First-principles data

ZrTeSe4 [C2/m]
functional: HSE06+D3
atomic volume: 27.1 Å³/atom

Pt2Sn3 [P21/m], +3% biaxial strain in the (010) plane
functional: CHGNet 0.3.0 (machine-learned potential)
strain-induced change in total energy: 2.654 meV/atom
half-trace of the in-plane stress tensor (compression negative): 0.665 GPa

CaPb3Ge2O8 [C2], +1% strain along the [010] axis, no transverse cell relaxation
functional: HSE06
theoretical Eg^dir: 4.086 eV
hole effective mass (harmonic mean over directions): 1.445 m₀
strain-induced change in total energy: 0.454 meV/atom
axial stress under uniaxial loading (tensile positive): 0.934 GPa

SrCuCrS3 [P21/m], +−+− spin arrangement
functional: LDA
theoretical bandgap: 0.18 eV

NaLi3Au4Br8 [R-3m], (0001) plane strained biaxially by +2.4%, remaining dimensions unchanged
functional: HSE06
theoretical bandgap: 4.02 eV

SrPbCu4O6 [C2/m]
functional: r2SCAN
E_form: -1.18 eV atom⁻¹

InGa4P4Sb [Imm2]
functional: GFN1-xTB (tight binding)
remark: without LO-TO splitting
ω_max(Γ): 353 1/cm

MnCr6Al6 [Immm], on the lattice of MnCr6Ga6
functional: SCAN
mean density of states in a window of roughly ±0.4 eV centred on EF: 0.642 states/eV per atom
maximum local spin moment: 3.823 Bohr magnetons

Si5Ge3C2 [Cm], at 12 GPa
functional: r2SCAN
longest Si bond length in the first coordination shell: 2.291 Å
ΔV/V0: -8.563 %

InAt [Fm-3m]
functional: r2SCAN
c44: 2.64 GPa
ν_VRH: 0.321
polycrystalline P-wave velocity: 1.972 km s⁻¹
vt (polycrystal): 1.014 km s⁻¹
Debye temperature from elastic constants: 95.62 K

Mn2IrRh2PtAl2 [P-4m2], P-4m2 ordered phase, 67% dissimilar pairs
functional: HSE06
mean density of states in a window of roughly ±0.4 eV centred on EF: 0.142 states/eV per atom
spin polarisation in the vicinity of the Fermi level: 22.05 %
maximum local spin moment: 4.180 Bohr magnetons

K3SeF [Pm-3m], in the K3TeF lattice
functional: PBEsol+D3(BJ)
c44: 11.61 GPa
ν_VRH: 0.196
polycrystalline P-wave velocity: 3.821 km s⁻¹
vt (polycrystal): 2.349 km s⁻¹
Debye temperature from elastic constants: 258.5 K

rhombohedral BiAlO3 [R3c], -1% biaxial strain in the (10-10) plane
functional: r2SCAN
remark: doubtful
hole effective mass (harmonic mean over directions): 1.587 m₀

C10H6Cl2N2S2 [P-1], at 4 GPa
functional: r2SCAN+D3(BJ)-ATM
electron band mass: 0.74 m₀

Ba2PtNiSb2 [P-6m2]
functional: r2SCAN
c13: 31.02 GPa
c33: 79.11 GPa
c44: 25.40 GPa
maximum local spin moment: 0.412 Bohr magnetons
ν_VRH: 0.310
polycrystalline P-wave velocity: 3.567 km s⁻¹

Cd2SeTe [P3m1], shear strain of +4.5% between the [0001] and [11-20] directions
functional: RS-DDH
theoretical bandgap: 1.06 eV

PdPtNiGa [P4/nmm]
functional: r2SCAN
remark: doubtful: it includes the strain energy of another functional's geometry
E_form: -0.42 eV atom⁻¹

BaPtSn [P213]
functional: LDA
mean density of states in a window of roughly ±0.4 eV centred on EF: 0.322 states/eV per atom

Ga4P3Bi [I-42m]
functional: PBEsol
c33: 109.2 GPa
c44: 54.07 GPa
ν_VRH: 0.246
polycrystalline P-wave velocity: 4.861 km s⁻¹
vt (polycrystal): 2.823 km s⁻¹
Debye temperature from elastic constants: 330.5 K

Cu4AgAl5 [P4/mmm], +1.2% [110] uniaxial strain
functional: r2SCAN
theoretical bandgap: 0.00 eV

Mg2Pt2Si3 [C2/m], in the Mg2Ni2Si3 lattice
functional: r2SCAN
mean density of states in a window of roughly ±0.2 eV centred on EF: 0.234 states/eV per atom

BaCaTi2O6 [Pmm2], -2.4% biaxial strain in the (100) plane
functional: PBE0+SOC
theoretical Eg^dir: 4.314 eV

LiICl2 [P63/mmc], at 0.5 GPa
functional: rSCAN
electron band mass: 0.53 m₀

ReNiZn4Cd2 [P4/mmm]
functional: MACE-MPA-0 (machine-learned potential)
min. optical phonon freq. at Γ (imag. as negative): 71.15 1/cm